Computed values

Cd2MgS3 (space group #139) was studied in SevenNet-l3i5 (machine-learned potential), where its formation enthalpy equals -0.8 eV/atom.
Within LDA, YNi2In (space group #194) (remark: doubtful: it includes the strain energy of another functional's geometry) is found to have a formation enthalpy of -0.4 eV/atom.
In6Al2O (space group #225) was studied in r2SCAN, where its wavenumber of the lowest-lying optical phonon at the Brillouin zone centre (negative if imaginary) equals -43.78 cm⁻¹.
TlPdF3 (space group #221) was studied in TM, where its formation enthalpy equals -1.5 eV/atom.
SrCaMg2Cu4 (space group #123) (under uniaxial strain of -1% in the [100] direction) was studied in r2SCAN, where its unit-cell parameter c equals 26.59 Å, its crystal density equals 4.539 g/cm3, its mean nearest-neighbour (NN) spacing equals 2.732 Å, its shortest Cu–X distance (X in the first shell) equals 2.473 Å, its maximum distance from Cu to its first-shell neighbors equals 2.751 Å and its mean transverse strain ε_trans equals 0.374 %.
Within optPBE-vdW, SrZnBiH (space group #156) (remark: without LO-TO splitting) is found to have an ω_max(Γ) of 1191 cm⁻¹.
Within AM05, LiAg2NbSe4 (space group #111) is found to have a reciprocal of the direction-averaged inverse hole effective mass of 0.731 m0, a modulus of rigidity (Hill average) of 9.02 GPa, a Young's modulus (Voigt–Reuss–Hill average) of 23.37 GPa, a single-crystal elastic constant C11 of 53.38 GPa and a single-crystal elastic constant C12 of 11.04 GPa.
Within vdW-DF2, MgLaYAl (space group #129) is found to have a computed VBM–CBM gap of 0.0 eV.
In2Ga3Al3As8 (space group #156) (ε_biax = -0.8% in the (10-10) plane) was studied in r2SCAN, where its energy difference ΔE with respect to the unstrained lattice equals 1.500 meV/atom and its mean biaxial stress (tension positive) equals -1.204 GPa.
Hf2IrPdSi2 (space group #14) was studied in PBEsol, where its computed VBM–CBM gap equals 0.0 eV.
Within vdW-DF-cx, Hf3Se4Te2 (space group #12) (P = 0.5 GPa) is found to have a near-Fermi-level density of states (DOS, window half-width ≈ 0.2 eV) of 0.098 states/eV per atom.
Within SevenNet-l3i5 (machine-learned potential), SrLa2TiO6 (space group #148) is found to have a wavenumber of the lowest-lying optical phonon at the Brillouin zone centre (negative if imaginary) of 85.84 cm⁻¹.
Within rSCAN, Ba2CoAuN (space group #123) (remark: doubtful: it includes the strain energy of another functional's geometry) is found to have a formation enthalpy of -0.6 eV/atom.
Within BEEF-vdW, Al6Te7Se (space group Pm) (at 1 GPa) (remark: doubtful: the average over energy may be far from the value at the Fermi level itself, and can even change the other way) is found to have a near-Fermi-level density of states (DOS, window half-width ≈ 0.4 eV) of 0.199 states/eV per atom.
Within HISS, Mn2CrTiS6 (space group #146) (remark: not the ground state) is found to have a net magnetic moment μ of 1.2 μ_B/atom.
Ba2MgB2O6 (space group R-3m) was studied in PBEsol, where its computed smallest direct gap equals 4.851 eV.